Calculated properties

Within r2SCAN+rVV10, AgAs2F12 (space group P-1) is found to have an in-plane hole effective mass m*_h,∥ of 26 m_e, a hole density-of-states effective mass of 12 m_e, a valence-band effective DOS at 300 K of 1.1e+21 cm⁻³, a VB1–VB2 splitting in the spin channel of the VBM of 0.67 eV and an energy offset to the valence-band maximum of the other spin channel of 0.18 eV.
Within DFT-r2SCAN, Cu3NiTi2 (space group Fddd) is found to have an absorption cross section per unit volume of a small sphere in water from 400 to 700 nm of 13 μm²/μm³ and an absorption cross section per unit volume of a small sphere in water from 700 to 1350 nm of 4.8 μm²/μm³.
I5InSn2 (space group I4/mcm) was studied in r2SCAN+rVV10 shifted to the HSE06 gap, where its long-wavelength index of refraction equals 2.80, its electronic dielectric constant equals 7.81, its index of refraction at 589 nm equals 3.21, its long-wavelength birefringence equals 0.112, its double refraction for 589 nm light equals 0.246 and its threshold energy for direct absorption of 1 per micrometer equals 2.35 eV.
Within r2SCAN+rVV10, GeSe3Ti (space group P-1) is found to have a hole effective mass m_h* at 5° to the [1−10] axis of 0.53 m_e, a hole effective mass m_h* at 12° to the [110] axis of 1.8 m_e and a m_h* (11° from c*) of 6.2 m_e.
In6Pt3Sr (space group P2_1/m) was studied in DFT-r2SCAN, where its Pt 5d electron count per atom (filled states) equals 9.1, its Pt 5d-band center vs. E_F (occupied states) equals -3.36 eV, its In 5s electron count per atom (filled states) equals 1.2, its In 5s-band center vs. E_F (occupied states) equals -5.62 eV, its In 5p electron count per atom (filled states) equals 2.0 and its In 5p-band center vs. E_F (occupied states) equals -3.28 eV.
Within DFT-HSE06, CePtH5 (space group Imm2) is found to have a computed E_g (direct) of 0.23 eV.
Within DFT-r2SCAN, LaMgNi2Ge2 (space group P-3m1) is found to have an ε_1 at 633 nm of 0.65 and an ε_2 at 633 nm of 10.
La2SbTe (space group Pmmn) was studied in r2SCAN+rVV10, where its absorption cross section per unit volume of a small sphere in water from 400 to 700 nm equals 11 μm²/μm³ and its absorption cross section per unit volume of a small sphere in water from 700 to 1350 nm equals 15 μm²/μm³.
Within r2SCAN+U+rVV10, Cl8Fe2SnTl (space group P1) is found to have a band center ε_5s − E_VBM of occupied Sn states of -4.73 eV, a Sn 5p electron count per atom (filled states) of 1.4, a Cl 3p electron count per atom (filled states) of 5.5 and a band center ε_3p − E_VBM of occupied Cl states of -2.72 eV.
Within r2SCAN+rVV10, NaLiTeCl6 (space group P-31c) is found to have a Na-site V_zz of -0.073 ×10²¹ V/m², an electric field gradient asymmetry η at the sodium nucleus of 0.00, a Na quadrupolar coupling constant C_Q (absolute value) of 0.182 MHz, a highest Na NQR frequency of 0.091 MHz, a Li-site V_zz of 0.00 ×10²¹ V/m² and a Te-site V_zz of -0.176 ×10²¹ V/m².
Within DFT-r2SCAN, Rh2Sc3Sn (space group P4/mmm) (remark: metallic, and in good metals electrons carry most of the heat) is found to have a K/μ of 2.37, a longitudinal sound velocity of 4.97 km/s, a transverse sound velocity of 2.58 km/s, an average sound speed v_avg of 2.89 km/s, a Debye temp. of 324 K and a lower limit of lattice thermal conductivity of 0.80 W/mK.
TiMnIr2 (space group Fm-3m) was studied in DFT-r2SCAN, where its 450 nm reflectance equals 56 %, its 550 nm reflectance equals 59 %, its 633 nm reflectance equals 58 % and its 650 nm reflectance equals 56 %.
Ga4HgMnS8 (space group P-4) was studied in r2SCAN shifted to the HSE06 gap, where its ordinary index n_o at 589 nm (E ⊥ c) equals 2.48 and its refractive index along the c axis at 589 nm equals 2.45.
AgAlCuZr (space group F-43m) was studied in DFT-r2SCAN, where its lightness (L*) equals 71, its a* (CIELAB colour) equals 8, its color parameter b* equals 1 and its chroma in the CIE L*a*b* colour space equals 8.
Within r2SCAN+rVV10, Br6NaPaRb (space group P-31c) is found to have a computed band gap of 1.27 eV.
Ag2Au2Zn3 (space group C2/m) was studied in DFT-r2SCAN, where its D(E_F) equals 0.26 per eV per atom.